First-principles data

* C24H22N2O4 in P-1, no. 2, at 1.5 GPa: non-SCC DFTB+LJ (tight binding) (remark: doubtful) hole mass (harmonic mean over directions) 5.179 m_e